At the r²SCAN level, GaSb (F-43m) at a substitutional Sn doping level of 5.5×10²⁰ cm⁻³ (Sb-site dopant fraction x = 3.12%) (periodic array of neutral dopants, at the undoped r2SCAN+rVV10 lattice, no spin-orbit coupling) (remark: not checked against measurements) shows a ΔE_V on doping (host-core aligned) of 0.093 eV, a spectral weight retained by the valence band edge of 97 %, a tin character of the valence band edge of 3.7 %, a change in CBM energy due to doping, with the host atom cores as reference of 0.071 eV, a spectral weight retained by the conduction band edge of 99 % and a tin character of the conduction band edge of 0.7 %. At the TASK on r2SCAN geometries level, InGaZnO4 (R3m) with W on 4% of the In sites (4.9×10²⁰ cm⁻³) (crystal with Ga and Zn in separate layers, periodic array of neutral dopants, at the undoped r2SCAN lattice, site symmetry 3m, no spin-orbit coupling) (remark: not checked against measurements; dopant states pin the Fermi level, so the carrier count is an estimate) shows a ΔE_V on doping (host-core aligned) of -0.007 eV, a spectral weight retained by the valence band edge of 99 %, a tungsten character of the valence band edge of 0.0 %, a difference in valence band edge energy between spin channels (minority minus majority) of 0.001 eV, a change in CBM energy due to doping, with the host atom cores as reference of -0.017 eV and a spectral weight retained by the conduction band edge of 72 %.